Computed values

delafossite CuScO2 [R-3m, no. 166], gap: HSE06, wavelength: 589, thickness: 500 by r2SCAN+rVV10 with independent particles and HSE06's gap, at 589 nm → refractive index at 589 nm (for photon energies below the direct gap) 2.31, Δn at 589 nm (for hν < direct Eg) 0.208